First-principles data

| compound | symmetry | functional | result |
|---|---|---|---|
| Bi1 Rh1 S2 | R-3m | DFT-r2SCAN | enthalpy of formation -0.47 eV/atom |
| C16H7CuN9 | P-1 | r2SCAN+rVV10 | density of states effective mass for electrons 17 m0; conduction-band effective DOS at 300 K 1.7e+21 cm⁻³; energy offset of the next same-spin conduction band 0.00 eV; absolute energy difference between the majority- and minority-spin conduction band edges 1.24 eV; effective hole mass 7.5 m0; density-of-states mass m_d* for holes 4.5 m0 |
| Co1 Ir5 Rh4 | P4/mmm | DFT-r2SCAN | ρ × λ (worst axis) 11.9 ×10⁻¹⁶ Ω m² |
| Ag2 Hf1 Te3 | C2/m | r2SCAN+rVV10 | b-axis hole mass m_h,b 0.30 m0; hole effective mass at 7 degrees from the crystallographic c direction 0.62 m0; effective mass of holes at 7° to the bc-plane normal 1.5 m0 |